| Formula | Space group | Theory | Result |
|---|---|---|---|
| CmHCl2 | R3m | DFT-HSE06 | theoretical least direct gap 4.98 eV; theoretical band gap with spin-orbit coupling 4.55 eV |
| MnMgGe | Pnma, orthorhombic | DFT-HSE06 | theoretical band gap 0.00 eV |
| PtPd₁₅Fe₄ | P4/mmm, tetragonal | DFT-r2SCAN | nearest neighbours (Fe–Pd) 2.67 Å; nearest neighbours (Pd–Pd) 2.71 Å; nearest neighbours (Pd–Pt) 2.74 Å |
| PuTlLiCl₅ | C2/c, monoclinic | r²SCAN+U | volume 30.9 Å³ per atom |